Calculated properties

Within r2SCAN+rVV10, an m-Hf0.5Zr0.5O2 (011) slab in vacuum (P21/c, 8 cation layers) (alternate-plane Hf/Zr ordering, 3 O_ads (peroxo) per 38 Å² on each side) (remark: not checked against measurements; rough) is found to have a triplet energy relative to the singlet of 3.2 eV.

Within r2SCAN+rVV10, a (0001) slab in vacuum with 6 cation layers cleaved from bulk wurtzite GaN (space group P6_3mc) (2×2 supercell, 2 OH⁻ adsorbed on the positive surface and as many H⁺ on the negative surface per 35 Å² cell) (remark: not checked against measurements; unsure, as the film's gap is nearly or fully closed in r2SCAN+rVV10; rough) is found to have a triplet energy relative to the singlet of 1.8 eV.